Simulation summary

Within PBEsol, a single manganese adatom at a close-packed step of Al(100) (remark: the same calculation in r2SCAN+rVV10 missed its lab check on metal adatoms; the adatom is metastable, as it's lower once it enters or rearranges the surface) is found to have an E_ads(step foot) relative to the gas-phase atom (negative = exothermic) of -3.472 eV. Within PBEsol, an isolated Ag adatom at the A-type step (square microfacet) of Re(0001) (remark: the same calculation in r2SCAN+rVV10 missed its lab check on metal adatoms) is found to have an E_ads(step foot) relative to the gas-phase atom (negative = exothermic) of -3.538 eV. Within r2SCAN+rVV10, a single hafnium adatom at a close-packed step of W(110) (remark: this method missed its lab check on metal adatoms; the slab's magnetism may be an artefact) is found to have an E_ads(step foot) relative to the gas-phase atom (negative = exothermic) of -7.593 eV. an isolated Co adatom at the A-type step (square microfacet) of Pt(111) was studied in PBEsol (remark: the same calculation in r2SCAN+rVV10 missed its lab check on metal adatoms), where its E_ads(step foot) relative to the gas-phase atom (negative = exothermic) equals -5.456 eV. an adsorbed Mn monomer at a type-B step (triangular microfacet) on Ir(111) was studied in r2SCAN+rVV10 (remark: this method missed its lab check on metal adatoms; the program warned about an electronic state), where its E_ads(step foot) relative to the gas-phase atom (negative = exothermic) equals -4.731 eV. Within r2SCAN+rVV10, a single niobium adatom at a close-packed step of Ag(100) (remark: this method missed its lab check on metal adatoms; the adatom is metastable, as it's lower once it enters or rearranges the surface) is found to have an E_ads(step foot) relative to the gas-phase atom (negative = exothermic) of -3.426 eV. a single Zr adatom at a B step (with a triangular microfacet) of Rh(111) was studied in r2SCAN+rVV10 (remark: this method missed its lab check on metal adatoms; the slab's magnetism may be an artefact), where its E_ads(step foot) relative to the gas-phase atom (negative = exothermic) equals -8.306 eV. a single Pt adatom at an A step (with a square microfacet) of Pd(111) was studied in r2SCAN+rVV10 (remark: this method missed its lab check on metal adatoms; the adatom is metastable, as it's lower once it enters or rearranges the surface; the slab's magnetism may be an artefact), where its E_ads(step foot) relative to the gas-phase atom (negative = exothermic) equals -5.435 eV. an adsorbed Mo monomer at a type-B step (triangular microfacet) on Mg(0001) was studied in RPBE (remark: the same calculation in r2SCAN+rVV10 missed its lab check on metal adatoms; the adatom is metastable, as it's lower once it enters or rearranges the surface; functionals disagree on its spin), where its E_ads(step foot) relative to the gas-phase atom (negative = exothermic) equals -2.286 eV. Within PBEsol, an isolated Au adatom at the A-type step (square microfacet) of Ti(0001) (remark: the same calculation in r2SCAN+rVV10 missed its lab check on metal adatoms) is found to have an E_ads(step foot) relative to the gas-phase atom (negative = exothermic) of -5.110 eV. Within PBEsol, a single silver adatom at a close-packed step of Au(100) (remark: the same calculation in r2SCAN+rVV10 missed its lab check on metal adatoms) is found to have an E_ads(step foot) relative to the gas-phase atom (negative = exothermic) of -3.044 eV.